First-principles data

Crystal & Space group & Case & Functional & Remark & Result \\
\hline
bare Si(100), with buckled dimers (p(2×2)) & - & reaction MoCl5 → MoCl4* + Cl* (dissociative adsorption), cell cross-section 1.18 nm² parallel to the surface & rev-vdW-DF2//r2SCAN+rVV10 & not checked against measurements; an electron probably moves on adsorption; the surface has already gained unpaired spins & E$_{ads}$ before reaction (negative = bound) -3.51 eV \\
gas-phase reaction MoOF4 + Si(OSiH3)3 → MoOF3 + SiF(OSiH3)3 & - & second reactant: a molecular model of an E′ centre, which is a threefold Si with an unpaired electron; surface modeled: silica & collision theory for hard spheres 5 Å across & not checked against measurements; no saddle was found, and the real rate may be far lower & base-10 logarithm of an upper limit to the limiting high-pressure rate constant k$_{∞}$ in cm³ molecule⁻¹ s⁻¹ at 100 °C -9.6; base-10 logarithm of an upper limit to the limiting high-pressure rate constant k$_{∞}$ in cm³ molecule⁻¹ s⁻¹ at 200 °C -9.6; base-10 logarithm of an upper limit to the limiting high-pressure rate constant k$_{∞}$ in cm³ molecule⁻¹ s⁻¹ at 300 °C -9.5; base-10 logarithm of an upper limit to the limiting high-pressure rate constant k$_{∞}$ in cm³ molecule⁻¹ s⁻¹ at 400 °C -9.5 \\
hydroxylated anatase TiO2(001), with 4.7 terminal OH per nm² & - & reaction OH* + EtSH → SEt* + H2O (surface group's replacement), 1.28 nm² cell & r2SCAN+rVV10 & not checked against measurements & E$_{ads}$ before reaction (negative = bound) -0.68 eV; reaction energy with both reactants and products at infinite separation 0.32 eV; pre-desorption reaction energy, from separated reactants to adsorbed products -0.13 eV; product desorption energy 0.45 eV \\
α-cristobalite SiO2(101) with 4.9 single silanols per nm² & - & surface O atom (bonded to H and Si, and to B of the adsorbate; donating an H bond to O; 0.1 Å below the adsorbate-free surface's top heavy atom) beside intact adsorbed BCl3, coverage 0.61 per nm² & r2SCAN ΔSCF on r2SCAN+rVV10 geometries & its lab check passed, but had no case like this & O 1s binding energy (referenced to the vacuum level of the adsorbate-free surface, calibrated to one measured line) 540.16 eV; O 1s chemical shift referenced to the substrate's own O 1s line 2.19 eV; initial-state part of BE(O 1s) − BE(substrate O 1s) 2.12 eV; final-state contribution to the O 1s core-level shift relative to the substrate peak 0.07 eV \\
otherwise H-covered diamond(111) & - & reaction H(g) + CH3* → CH2* + H2(g) (abstraction by a radical) at a surface C atom, a neighbouring C bears H, 0.88 nm² cell & transition-state theory on r2SCAN+rVV10 & this method missed its lab check on barriers & log rate (base 10, s⁻¹ per free site) with the gas at 1 Torr as the initial state, at 700 °C 4.4; log rate (base 10, s⁻¹ per free site) with the gas at 1 Torr as the initial state, at 900 °C 4.5; log rate (base 10, s⁻¹ per free site) with the gas at 1 Torr as the initial state, at 1100 °C 4.6 \\
amorphous HfO$_{2}$ with 6.7×10¹⁴ OH/cm² & - & reaction Hf(NMe2)4 → HfC8H24N4(H)* (in which the surface's O-H bond parts, with what it took from the surface in brackets; Hf(NMe2)4 = tetrakis(dimethylamido)hafnium) at a full inhibitor layer of ethanol (bound by EtOH + OH* → C2H5O* + H2O; 5.9 per nm²), supercell area 1.19 nm², p$_{gas}$ = 10 Pa & transition-state theory on HSE06-D3(BJ)//r2SCAN+rVV10 & not checked against measurements; a product has no bond to the surface, and might desorb; one patch of a glass that a learned potential made; the product can fall back, so it assumes a further step that takes 1 s; with estimated vibrations & log10 of the net rate per site in s⁻¹ at 150 °C, ignoring competing reactions -34.7; log10 of the net rate per site in s⁻¹ at 250 °C, ignoring competing reactions -32.0; log10 of the net rate per site in s⁻¹ at 350 °C, ignoring competing reactions -30.2 \\
BaRh2Si2 & P21/c & r2SCAN structure, axes b < c < a & GGA-PBEsol & - & mean Fermi velocity v$_{F}$ 3.54 ×10⁵ m/s \\
SiFI$_{2}$* dissociation to SiFI* + I* on Si-terminated RhSi(011), a MnP-type structure indexed with b < a < c & - & - & harmonic transition-state theory on optB88-vdW//rev-vdW-DF2 & the same calculation in rev-vdW-DF2 missed its lab check on barriers; no saddle was found on the path & common logarithm of the rate constant of the back reaction in s⁻¹ per site, at 300 °C and unit coverages 9.0 \\
Al7BN8 & Cm & Ru on B's site, an ordered alloy & HSE & - & PL band width W(300 K) for hole capture by the -1 state 0.60 eV \\
reaction Al(CH3CH(CH2)CH3)2(dmap)* → Al(CH3CH(CH2)CH3)(dmap)* + CH3CH(CH2)CH3* on Al-terminated θ-CuAl2(001) & - & dmap: 1-dimethylamino-2-propoxide & harmonic transition-state theory on rev-vdW-DF2 & this method missed its lab check on barriers & log10 of the forward rate constant in s⁻¹ at 200 °C 3.5; log10 of the forward rate constant in s⁻¹ at 300 °C 5.1; log10 of the forward rate constant in s⁻¹ at 400 °C 6.3; common logarithm of the rate constant of the back reaction in s⁻¹ per site, at 300 °C and unit coverages 1.6; log10 of the probability of reaction per surface impingement from the gas at 300 °C -0.1 \\
an adlayer of CN on Ru(10-15) & - & 1.35 nm² cell & r2SCAN+rVV10//rev-vdW-DF2 & lies above a mixture of thinner and denser layers in rev-vdW-DF2 & adlayer formation energy per adsorbate at 10.3 nm⁻², from CH$_{4}$(g), NH$_{3}$(g) and H$_{2}$(g) 2.23 eV \\
BHCl* dissociation to BH* + Cl* at the (211) surface of rhodium & - & - & r2SCAN+rVV10//rev-vdW-DF2 & the same calculation in rev-vdW-DF2 missed its lab check; the slab's lower magnetic state isn't used & barrier height from the adsorbed reactant to the transition state 0.24 eV \\
reaction of the SiGe model cluster Ge(SiH$_{3}$)(OH)$_{2}$-SiH$_{3}$ with two molecules of HF in water that breaks the Ge–Si bond & - & microsolvated by 3 additional H2O, c(preassociated etchant) = 1 mol/L, direct path without an adduct & LC-ωPBE-D3(BJ)/SMD//B3LYP-D4 & this method missed its lab check & complexation free energy at 25 °C (reactant complex minus separated reactants) 19.1 kJ/mol; G$_{rel}$ of the first TS (Ge-F forming, Ge-Si breaking) at 25 °C, referenced to the free reactants 166.7 kJ/mol; relative Gibbs energy ΔG of the intermediate (bond cleaved, incoming group bound to the central atom, 25 °C, separated reactants as zero) 158.3 kJ/mol; G(product complex) − G(separated reactants) at 25 °C -3.2 kJ/mol \\
aqueous cleavage of the Ge-O bond of Ge(OH)3-OSiH3 (a cluster model of SiGe's oxide) by acetic acid & - & associative attack at 1 molar etchant, with 3 more water molecules included explicitly & r2SCAN-D4/SMD//B3LYP-D4 & this method missed its lab check; the change with temperature is unreliable & lg(k/s⁻¹) per bond from Eyring theory at 80 °C and c(etchant) = 1 mol/L 4.4 \\
CaF2-type CoSi$_{2}$ & - & Ta–vacancy pair moving on the Co sublattice, path: the lowest for long-range travel & RPBE & not checked against measurements & minimum eigenvalue of ΔP$_{ij}$ = P$_{ij}$(saddle) − ⟨P$_{ij}$(ground state)⟩, averaged over orientations, P being the elastic dipole tensor (positive for expansion) -2.9 eV; middle eigenvalue of ΔP = P$_{saddle}$ − ⟨P$_{ground}$ state⟩, with ⟨ ⟩ the average over orientations (positive for lattice expansion) 8.4 eV; highest principal value of the activation elastic dipole tensor (saddle point minus orientation-averaged ground state, positive for expansion) 13.2 eV \\
amorphous phase of In-Ga-Zn-O with 4:2:3 cation stoichiometry & - & Zn atom (bonded to 4 O; 2.52 Å from the defect) at interstitial H (charge +1; as a hydroxyl; nearest metals Zn at 2.5 Å, In at 2.6 Å, In at 2.9 Å, In at 3.1 Å and Ga at 3.2 Å) & LAK on r2SCAN geometries & such values missed their lab check; a learned potential made the glass & QCC C_Q for Zn-67 -20.2 MHz \\
gas-phase WHCl$_{5}$ fragmenting into WCl$_{5}$ and atomic hydrogen & - & - & ωB97M-V//ωB97X-D3(BJ) & not checked against measurements & D_0 1.24 eV \\
isolated system of one neutral potassium atom and one neutral hafnium atom & - & lowest electronic state found, unrestricted calculation & scalar-relativistic r2SCAN & - & net number of unpaired spins at a separation of 2.2 Å 3; net number of unpaired spins at a separation of 2.4 Å 3; net number of unpaired spins at a separation of 2.6 Å 3; net number of unpaired spins at a separation of 2.8 Å 3; net number of unpaired spins at a separation of 3 Å 3 \\
the gas-phase reaction Cu(P(CH3)3)Cp → Cu(P(CH3)3) + Cp & - & - & ωB97M(2)//PBE0-D3(BJ) & not checked against measurements & reaction enthalpy at 298 K 396.0 kJ/mol \\
the gas-phase silylation VOCl3 + Si2H6 → VO(SiH3)Cl2 + SiH3Cl & - & - & CCSD(T)//ωB97X-D3(BJ) & not checked against measurements; a species has a lower, rearranged form & enthalpy of reaction at 298 K 5.7 kJ/mol \\
amorphous Al2O3 with 7.2 OH per nm², carrying the product of O-H* + Mo(NtBu)2(NMe2)2 → O-Mo(NtBu)2(NMe2)* + HNMe2 & - & reaction Mo(NtBu)2(NMe2)* + H2 → MoH(NtBu)2* + HNMe2, 2.22 nm² cell, gas at 10 Pa & transition-state theory on rev-vdW-DF2//r2SCAN+rVV10 & not checked against measurements; one patch of a glass that a learned potential made; the precursor's own reaction is doubtful; the slab has a lower form & activation energy for reaction out of the adsorbed state from the Arrhenius equation at 250 °C 1.29 eV; log10 of the rate constant from the adsorbed state in s⁻¹ at 250 °C -2.0; base-10 logarithm of the reverse rate coefficient in s⁻¹ at 250 °C 4.2; Arrhenius activation energy for desorption of the gaseous product at 250 °C 0.98 eV; decadic logarithm of the rate constant for release of the gaseous product from the surface in s⁻¹ at 250 °C 8.9; log10 of the reaction probability at 250 °C -15.1 \\
a-InGaZnO$_{4}$ at a low density of 5.24 g/cm³ & - & O atom (bonded to 3 In and 1 Ga; 3.60 Å from the defect) at interstitial H (charge -1; as a hydroxyl; nearest metals Zn at 2.4 Å, In at 2.7 Å, Zn at 2.8 Å, In at 2.9 Å and In at 2.9 Å) & r²SCAN & such values missed their lab check; a learned potential made the glass; it may ionize in a larger cell; metals trap two of the electrons, and in HSE06 such forms are almost never as stable as charge +1 & ¹⁷O quadrupolar coupling constant C_Q -2.56 MHz; asymmetry η$_{Q}$ of the quadrupole coupling tensor 0.76 \\
adsorbed H$_{2}$O$_{2}$ on 4H-SiC(0001):H with every surface Si site bearing one H & - & coverage 1.02 per nm², reacted: split into OH (with H from the surface, on Si) and OH2 (unbound), 1 O-O and 1 O-H bonds opened and 1 O-H bond formed & ωB97M-V//r2SCAN+rVV10 & not checked against measurements; other products may be lower & adsorption energy with surface reaction, referenced to the gas-phase molecule (exothermic negative) -5.01 eV \\
Hf5Sn3 & P63/mcm & r2SCAN structure & r2SCAN + Boltzmann transport with a constant mean free path & this method missed its lab check; the bands' parts of the mean Hall coefficient nearly cancel, so unequal scattering could change even its sign & weak-field ordinary Hall coefficient at 295 K with the magnetic field along the a axis -2.34 ×10⁻¹⁰ m³/C; low-field ordinary Hall coefficient R$_{H}$ at 295 K for B ∥ c 7.78 ×10⁻¹⁰ m³/C; directionally averaged low-field Hall coefficient R$_{0}$ at T = 295 K 1.03 ×10⁻¹⁰ m³/C \\